LAK on r²SCAN geometries run on low-density a-InGaZnO4 (ρ = 5.24 g/cm³), Ga atom (bonded to 4 O; 2.67 Å from the defect) at interstitial H (charge -1; as a hydroxyl; nearest metals Ga at 2.3 Å, Zn at 2.6 Å, Ga at 2.7 Å, Ga at 3.0 Å and In at 3.6 Å) (remark: such values missed their lab check; a learned potential made the glass; metals trap two of the electrons, and in HSE06 such forms are almost never as stable as charge +1) finished: quadrupole coupling C_Q of ⁷¹Ga = -25.6 MHz